Computed values

With r2SCAN+rVV10, we obtain for rhombohedral CaLaNiSi in R3m, No. 160 an EFG tensor eigenvalue Vzz for Si of 1.34 ×10²¹ V/m² and a ηQ(Si) of 0.00.
Calculations on tetragonal HfTi2PdN in P4/mmm, No. 123 with DFT (r2SCAN) yield an imaginary dielectric function ε2 (interband only) at 3 eV of 10 and an imaginary dielectric function ε2 (interband only) at 5 eV of 9.4.
Calculations on KTl2AlF6 in Fm-3m with r2SCAN shifted to the HSE06 gap yield a direct absorption onset at α = 10 μm⁻¹ of 6.03 eV, an absorption coefficient at 589 nm from direct transitions of 0.00 per μm and a η_max of an ideal 0.5 μm thick solar cell (direct transitions only) of 0.0 %.
Calculations on triclinic CdICl2 in P-1, No. 2 with r2SCAN+rVV10 yield an electron effective mass parallel to the layers of 0.43 m_e, an electron effective mass for density of states calculations of 2.4 m_e, an effective conduction band density of states (300 K) of 9.6e+19 cm^-3, an energy separation between the two lowest conduction bands of 2.40 eV, an effective mass (holes) of 1.6 m_e and an in-plane hole effective mass of 1.1 m_e.
Calculations on PuWO6 in R-3 with DFT (r2SCAN) yield an absolute value of the spin moment μS at the Pu site (SOC included) of 1.80 Bohr magnetons.
Calculations on orthorhombic Ti6C4Bi in Cmcm, No. 63 with DFT (r2SCAN) yield a distance between the nearest titanium and carbon atoms of 2.05 angstrom and a distance between the nearest titanium and bismuth atoms of 2.75 angstrom.
With DFT (r2SCAN), we obtain for Zr6PtIn2 in P-62m an electron occupation of the 5p subshell per indium atom of 2.5 and a centroid of the occupied In 5p PDOS (EF = 0) of -1.99 eV.
With hybrid DFT (HSE06), we obtain for orthorhombic Rb2AgBrF8 in Immm, No. 71 a computed band gap of 2.86 eV.
With r2SCAN+rVV10, we obtain for Ca4SbAs2 in I-42d a ρλ figure of merit along the worst transport axis of 33.8 ×10⁻¹⁶ Ω m².
Calculations on cubic MgPdTe in F-43m, No. 216 with DFT (r2SCAN) yield an average partial charge on magnesium by Bader partitioning of 1.63 e, an average partial charge on palladium by Bader partitioning of -0.99 e and an average partial charge on tellurium by Bader partitioning of -0.64 e.
With r2SCAN+rVV10, we obtain for monoclinic Na3La2NpS6 in C2/m, No. 12 a distance between the nearest neptunium and sulfur atoms of 2.82 angstrom, a distance between the nearest lanthanum and sulfur atoms of 2.88 angstrom and a distance between the nearest sodium and sulfur atoms of 2.94 angstrom.
With DFT (r2SCAN), we obtain for orthorhombic Ca3Co2Ga7 in Cmmm, No. 65 a ρλ figure of merit along the worst transport axis of 97.6 ×10⁻¹⁶ Ω m².
Calculations on orthorhombic LaMg2CrN4 in Pmn2_1, No. 31 with DFT (r2SCAN) yield an EFG tensor eigenvalue Vzz for La of 8.66 ×10²¹ V/m², a ηQ(La) of 0.39, a size of the La NMR quadrupolar coupling CQ of 43.1 MHz, a highest nuclear quadrupole resonance frequency of lanthanum of 9.10 MHz, an EFG tensor eigenvalue Vzz for Mg of -0.83 ×10²¹ V/m² and a ηQ(Mg) of 0.73.
Calculations on orthorhombic Y3Pt2Ag in Cmmm, No. 65 with DFT (r2SCAN) yield a C_abs/V of a small sphere in water (400–700 nm) of 30 μm²/μm³ and a C_abs/V of a small sphere in water (700–1350 nm) of 7.7 μm²/μm³.
Calculations on monoclinic Li3Bi2ScS6 in C2/m, No. 12 with r2SCAN shifted to the HSE06 gap + spin-orbit coupling yield a RI (λ = 589 nm, ⊥ ab plane) of 3.12, a n (E ∥ b, λ = 589 nm) of 3.66 and a refractive index along the a axis at 589 nm of 3.67.
Calculations on hexagonal SrCa4Al5Sn in P-6m2, No. 187 with DFT (r2SCAN) yield a C_abs/V of a small sphere in water (400–700 nm) of 16 μm²/μm³ and a C_abs/V of a small sphere in water (700–1350 nm) of 5.2 μm²/μm³.